Computed values

DFT-r2SCAN gives a vanadium-on-cobalt substitution in Co3Si (space group P6_3/mmc) (1 in 18) an average distance from the impurity site to the 12 nearest atoms of 2.462 Å and a relative variation of the volume per atom of 1.490 %.

DFT-r2SCAN gives Hg_{Ag} (site 2 of 2) in Zn12CuAg3 (space group P4/mmm) (16.7% Hg) an average distance from the impurity site to the 12 nearest atoms of 2.808 Å and a relative variation of the volume per atom of 1.362 %.

DFT-r2SCAN predicts that Sb substituting for Ni in L12 Ni3Ge (space group Pm-3m) (8.33% Sb) has an average distance from the impurity site to the 12 nearest atoms of 2.629 Å and a relative variation of the volume per atom of 7.289 %.

DFT-r2SCAN gives Pd_{Fe} in L12 AlFe3 (space group Pm-3m) (4.17% Pd) an average distance from the impurity site to the 12 nearest atoms of 2.623 Å and a relative variation of the volume per atom of 1.234 %.

DFT-r2SCAN predicts that Lu_{Sr} (12-fold site) in Ruddlesden–Popper Ti2Sr3O7 (1 in 6) (remark: doubtful: the result may have an error that comes from the set-up or the analysis) has an average distance from the impurity site to the 12 nearest atoms of 2.704 Å.

DFT-r2SCAN predicts that Sr_{Rb} in VRb2Cl4Br2 (space group I4/mmm) (1 in 8) (remark: doubtful: the result may have an error that comes from the set-up or the analysis) has an average distance from the impurity site to the 12 nearest atoms of 3.470 Å.

DFT-r2SCAN gives Sr_{Cs} in VCs2Cl4Br2 (space group I4/mmm) (1 in 8) (remark: doubtful: the result may have an error that comes from the set-up or the analysis) an average distance from the impurity site to the 12 nearest atoms of 3.511 Å.

DFT-PBEsol predicts that Y_{La} (12-fold site) in CuLa3 (space group P4/mmm) (1 in 24) (remark: doubtful: the pseudopotential, basis or grid may have caused an error) has an average distance from the impurity site to the 12 nearest atoms of 3.635 Å and a relative variation of the volume per atom of 0.365 %.